Simulation summary

When the reaction ZrF4* + SiCl3* → ZrF3* + SiCl3F* on Si-terminated ZrSi2(021) (axes c < a < b) is calculated with rev-vdW-DF2 (remark: further bonds break past the saddle), the r(Zr···F) of the scissile bond in the transition structure is 3.20 Å, the length of the forming F-Si bond in the transition state is 2.09 Å, the absolute value of the transition-state imaginary frequency, frozen slab is 224 cm⁻¹, the net Bader charge of the adsorbate at the transition state is -1.15 e and the ZPE correction to the forward barrier is -0.04 eV.